Calculated properties

With DFT (r2SCAN), we obtain for orthorhombic Ba₄Pd₃Si (space group Pmm2) a Vzz at the Si nucleus of 1.44 ×10²¹ V/m² and an asymmetry parameter η of the Si EFG tensor of 0.24.
With DFT (r2SCAN), we obtain for Ti2IrCu (space group Fm-3m) a Ti 3d electron count per atom (filled states) of 2.9, a barycentre of the filled part of the Ti 3d band referenced to the Fermi energy of -2.47 eV, an Ir 5d electron count per atom (filled states) of 7.9, a barycentre of the filled part of the Ir 5d band referenced to the Fermi energy of -3.87 eV, a Cu 3d electron count per atom (filled states) of 9.7 and a barycentre of the filled part of the Cu 3d band referenced to the Fermi energy of -3.53 eV.
Calculations on orthorhombic TiIr₃Zn₂ (space group Cmmm) with DFT (r2SCAN) yield a cell volume per atom of 14 Å^3/atom.
Calculations on triclinic C₆H₄AgN₃O₃ (space group P1̄) with r²SCAN+rVV10 yield an elastic stiffness constant C45 of -2.8 GPa, an elastic stiffness constant C46 of 14.7 GPa and an elastic stiffness constant C56 of -7.8 GPa.
Calculations on orthorhombic MgAu₅Zn₂ (space group Fmm2) with DFT (r2SCAN) yield an unscreened free-carrier plasma energy ħω_p of 7.58 eV, a lowest principal unscreened plasma frequency of 7.26 eV, a localized surface plasmon resonance quality factor −ε1/ε2 at 633 nm of 2.2, an αs (opaque sample) of 20 %, a VLT (10 nm film) of 39 % and a spectral width of the hyperbolic regime of 0.00 eV.
Calculations on rhombohedral SrIrAs₂ (space group R3̄m) with DFT (r2SCAN) yield a Sr 4d projected DOS at the Fermi level (states/eV per Sr atom) of 0.25, an Ir 5d projected DOS at the Fermi level (states/eV per Ir atom) of 0.33, an As 4s projected DOS at the Fermi level (states/eV per As atom) of 0.029 and an As 4p projected DOS at the Fermi level (states/eV per As atom) of 0.44.
Calculations on tetragonal RuRh₂Au (space group P4/mmm) with DFT (r2SCAN) yield a modulus of rigidity of 110 GPa, an elastic modulus (E) of 286 GPa, a ν of 0.30, a crystallographic density Dx of 14.3 g/cm3, an inverse volume compressibility of 242 GPa and a universal anisotropy index A^U of 0.24.
Calculations on ZnNiPdF6 (space group P-31c) with r²SCAN+U shifted to the HSE06 gap yield a n∞ of 1.63, a high-frequency dielectric constant ε∞ of 2.64, a refractive index at 589 nm of 1.65, an optical birefringence (λ → ∞) of 0.015, a Δn(589 nm) of 0.015 and an Abbe number of 36.